Computed values

* β-Sr2GeN2(110) surface, film thickness 7.3 Å: rev-vdW-DF2 calculated minimum direct energy gap 0.724 eV
* NaSc2NbN4 (Fmm2): r2SCAN+D3(BJ) atomic volume 11.4 Å³/atom
* ordered BaSe0.5Te0.5(11-20) surface (R-3m), film thickness 19.0 Å: PBEsol+D3 (remark: doubtful: it includes the strain energy of another functional's geometry) specific surface energy 0.74 J m⁻²
* VCuAl (I4mm), neutral vanadium on the Al site, 27-atom simulation cell, with respect to the elemental phases: PBEsol E_f 0.91 eV
* MoWS2Te2 (P-6m2), neutral S-on-Te antisite, 24-atom cell, from the pure elements: r2SCAN+rVV10 (remark: doubtful: it includes the strain energy of another functional's geometry) E_f -1.49 eV
* nickel orthosilicate (Ni2SiO4) (Fd-3m), Sc_Ni center, 1/16 substitution: PBEsol total spin moment per cell 29 μ_B, max. atomic spin moment ms 1.567 μ_B
* Ca2Ag5Zn2 (P4/mmm), Au substituting for Zn, 1 in 8: HSE06 N(E) within ~0.4 eV of EF 0.336 states/eV per atom
* α-neodymium metaborate: r2SCAN (remark: doubtful: it includes the strain energy of another functional's geometry) E_f -2.99 eV atom⁻¹
* LiTiFePt (F-43m): PET-OMat-S (machine-learned potential) (remark: without LO-TO splitting) ω_max(Γ) 453 1/cm
* WAl4 (Cm), Sn substituting for Al (site 2 of 7), 1 in 24: HSE06 N(E) within ~0.4 eV of EF 0.188 states/eV per atom
* Pt2ZnSi2 (C2/m): r2SCAN+SOC N(E) within ~0.4 eV of EF 0.250 states/eV per atom
* RhPdAs (P4/nmm): HSE06 (remark: doubtful: it includes the strain energy of another functional's geometry) E_f -0.69 eV atom⁻¹
* Ti2FeIr2PdAl2 (P-4m2), neutral Ti_Ir center (14-fold site), 32-atom simulation cell, with respect to the elemental phases: mBEEF (remark: doubtful: it includes the strain energy of another functional's geometry) E_f 1.78 eV
* AgCuAl(010) surface (P21/m), film thickness 8.8 Å: EAM (force field) specific surface energy 1.13 J m⁻²
* LaPdCuSn2 (Cmme), Pt substituting for Pd, 1 in 6: HSE06 substitution energy E_sub -0.26 eV
* SnGeSi2O8 (P2), neutral Si vacancy (site 1 of 2), 24-atom cell: HSE06 average outward movement of the atoms coordinating the defect site 0.177 angstrom, greatest distance moved by any host atom 0.367 angstrom
* lanthanum yttrium oxide (LaYO3) (R-3): PBEsol bulk modulus B0 125 GPa
* MgYRh (Pnma): r2SCAN atomic volume 20.6 Å³/atom
* HfTaSSe3 (P3m1): LDA N(E) within ~0.4 eV of EF 0.385 states/eV per atom
* Ge8SSe6Te (P1), neutral Se vacancy (site 1 of 6), 32-atom cell, from the pure elements: vdW-DF3-opt1 (remark: doubtful: it includes the strain energy of another functional's geometry) E_f 2.24 eV
* MgMoN2(11-20) surface (P63/mmc), film thickness 7.2 Å: MS1 (remark: doubtful: it includes the strain energy of another functional's geometry) specific surface energy 3.21 J m⁻²
* SnSeO5 (C2/c): r2SCAN bulk modulus B0 60 GPa
* Sn3SbBi3 (P-1): r2SCAN N(E) within ~0.4 eV of EF 0.502 states/eV per atom
* SrBe2PAs (I4mm), (100) surface, 5.6 Å film: HSE06 (remark: doubtful: the cells may differ in a second way, such as a distortion that only some of them made, so their differences needn't come from the stated change) ionization potential (IP) 4.07 eV